DFT results

Crystal & Space group & Method & G-modulus [GPa] & Tensile modulus [GPa] \\
\hline
GaZnCr$_4$C$_2$ & P$\bar{6}$m2, No. 187 & GGA-PBEsol & 131 & 324 \\
Cu$_8$Pd & I4/mmm, No. 139 & r²SCAN & 59 & 157 \\
Al$_4$InCuS$_8$ & F$\bar{4}$3m, No. 216 & r²SCAN & 44 & 114 \\
Ni$_2$Ca$_3$O$_6$ & I4/mmm, No. 139 & r²SCAN & 67 & 175 \\
K$_3$BP$_2$ & C2/c, No. 15 & r²SCAN & 9 & 23 \\
InAuO$_2$ & P6$_3$/mmc, No. 194 & r²SCAN & 36 & 99 \\
Zn$_2$CdBa$_5$ & I4/mcm, No. 140 & r2SCAN+rVV10 & 7 & 19 \\
Ag$_2$RuSc$_8$ & C2/m, No. 12 & r²SCAN & 24 & 66 \\
Ti2GaN & P63/mmc & r2SCAN+rVV10 & 124 & 300 \\
ScAg$_6$F$_{12}$ & R$\bar{3}$, No. 148 & r²SCAN & 15 & 41 \\
AgZn2InTe4 & I-4 & r2SCAN+rVV10 & 19 & 50 \\
AlV$_3$C$_2$ & P6$_3$/mmc, No. 194 & r²SCAN & 163 & 389 \\
Ca$_2$PBr & R$\bar{3}$m, No. 166 & r2SCAN+rVV10 & 26 & 64 \\
Hf2Ta2C3 & R-3m & r²SCAN & 183 & 443 \\
Sc$_2$O & I4$_1$/amd, No. 141 & r²SCAN & 74 & 185 \\
ZnPd$_3$ & I4/mmm, No. 139 & r²SCAN & 41 & 114 \\